crystal & case & theory & remark & result \\
\hline
CO adsorbed on N-precovered Mo(110) with 10.7 N atoms per nm² & in-plane cell area 1.12 nm² & rev-vdW-DF2 & the layer has a lower arrangement that the search missed & nearest surface Mo distance from adsorbate C 2.06 angstrom; C–O bond length in the adsorbate 1.15 angstrom \\
Mo(C$_{6}$H$_{6}$)$_{2}$ on Mo/N-terminated β-Mo$_{2}$N(001) & - & rev-vdW-DF2 & - & nearest surface Mo distance from adsorbate C 2.33 angstrom; nearest surface Mo distance from adsorbate H 2.06 angstrom; max. Mo-C bond length (adsorbate) 2.35 angstrom; d$_{max}$(C-C) within the adsorbate 1.49 angstrom; max. C-H bond length (adsorbate) 1.16 angstrom \\
CH$_{3}$CCH adsorbate on Mo$_{3}$Si(110), Si-terminated & - & rev-vdW-DF2 & - & nearest surface Mo distance from adsorbate C 2.15 angstrom; nearest surface Si distance from adsorbate C 1.88 angstrom; max. C-H bond length (adsorbate) 1.11 angstrom; d$_{max}$(C-C) within the adsorbate 1.51 angstrom \\